DFT results

1. LaCo6Si6 (P6/mmm): r2SCAN V_zz(La) -6.23 ×10²¹ V/m², La quadrupolar asymmetry parameter η_Q 0.00, abs(C_Q) for La 31.0 MHz, frequency of the uppermost La NQR line 6.65 MHz, V_zz(Co) -1.47 ×10²¹ V/m², Co quadrupolar asymmetry parameter η_Q 0.32
2. C11H10ClNO3 (P21): r²SCAN+rVV10 V_zz(N) -7.45 ×10²¹ V/m², N quadrupolar asymmetry parameter η_Q 0.38, abs(C_Q) for N 3.68 MHz, frequency of the uppermost N NQR line 3.12 MHz, V_zz(Cl) 34.5 ×10²¹ V/m², Cl quadrupolar asymmetry parameter η_Q 0.13